Computed values

RuCu₂TlCl₈ (P1̄, No. 2) by r2SCAN+U+rVV10 -> modulus of the Cu atomic spin moment with SO coupling 0.30 μ_B, modulus of the Ru atomic spin moment with SO coupling 1.23 μ_B
Cs2Cu3HfF12 (R-3m) by r2SCAN+U -> modulus of the Cu atomic spin moment with SO coupling 0.80 μ_B